compound	symmetry	functional	remark	result
Ba<sub>3</sub>SiO	Imma, #74	DFT-r2SCAN	-	shear modulus (Hill average) 16.28 GPa; Young's modulus (Hill average) 43.21 GPa; Poisson's ratio (Hill average) 0.327; longitudinal speed of sound in a polycrystal 3.588 km/s; transverse speed of sound in a polycrystal 1.820 km/s
Ca2Si3GeO10	P-1	MACE-MPA-0+D3(BJ) (machine-learned potential)	-	shear modulus (Hill average) 73.95 GPa; Young's modulus (Hill average) 192.1 GPa; highest zone-centre vibration of the computed cell 975.0 cm⁻¹; energy of mixing from CaGe2O5 and CaSi2O5 in the C2/c structure -13.99 meV/atom; Poisson's ratio (Hill average) 0.299; longitudinal speed of sound in a polycrystal 8.137 km/s
SrScZn4	Pmmm	PET-OMat-S (machine-learned potential)	-	shear modulus (Hill average) 26.26 GPa; Young's modulus (Hill average) 66.64 GPa; Poisson's ratio (Hill average) 0.269; longitudinal speed of sound in a polycrystal 3.972 km/s; transverse speed of sound in a polycrystal 2.233 km/s; elastic Debye temperature 269.3 K
TaNb<sub>3</sub>Cr<sub>8</sub>	P-4m2, #115	PET-OMat-S (machine-learned potential)	-	shear modulus (Hill average) 63.87 GPa; Young's modulus (Hill average) 174.7 GPa; highest zone-centre vibration of the computed cell 394.0 cm⁻¹; energy of mixing from TaCr2 and NbCr2 in the Fd-3m structure -0.729 meV/atom; Poisson's ratio (Hill average) 0.368; longitudinal speed of sound in a polycrystal 5.931 km/s
Ca<sub>3</sub>Fe<sub>2</sub>O<sub>5</sub>	Immm, #71	DFT-PBEsol	doubtful	shear modulus (Hill average) 80.67 GPa; Young's modulus (Hill average) 200.1 GPa; Poisson's ratio (Hill average) 0.240; longitudinal speed of sound in a polycrystal 7.288 km/s; transverse speed of sound in a polycrystal 4.261 km/s; elastic Debye temperature 620.4 K
Ti3NbW2Al2	I4mm	PET-OMAD-S (machine-learned potential)	-	shear modulus (Hill average) 65.03 GPa; Young's modulus (Hill average) 170.2 GPa; highest zone-centre vibration of the computed cell 334.8 cm⁻¹; energy of mixing from Ti2WAl and Nb2WAl in the P4/mmm structure -13.67 meV/atom; Poisson's ratio (Hill average) 0.309; longitudinal speed of sound in a polycrystal 5.244 km/s
Cd<sub>4</sub>MgS<sub>5</sub>	I-4m2, #119	SevenNet-l3i5 (machine-learned potential)	-	shear modulus (Hill average) 15.50 GPa; Young's modulus (Hill average) 42.31 GPa; elastic constant C11 77.43 GPa; elastic constant C12 32.85 GPa; elastic constant C13 46.21 GPa; elastic constant C33 64.02 GPa
SrTaP<sub>2</sub>O<sub>8</sub>	C2/m, #12	PET-OMat-S (machine-learned potential)	-	shear modulus (Hill average) 39.32 GPa; Young's modulus (Hill average) 99.09 GPa; Poisson's ratio (Hill average) 0.260; longitudinal speed of sound in a polycrystal 5.197 km/s; transverse speed of sound in a polycrystal 2.959 km/s; elastic Debye temperature 405.0 K